Computed values

## MnCoPd2Ni2 (P2/m), +1.5% uniaxial strain along [010]
AM05 results
magnetization M: 1.18 μB per atom

## Hf4MnFe3 (P4/mmm)
LDA results
magnetization M: 0.00 μB per atom

## Co4Ga (I4/m), (001) in-plane biaxial strain of -1.2%
LDA results
magnetization M: 0.92 μB per atom

## Eu2MnH6 (P-3m1)
GGA-PBEsol results
magnetization M: 1.57 μB per atom